Computed values

face-centered cubic platinum / vdW-DF3-opt2 / spin moment of Pt 0.00 μB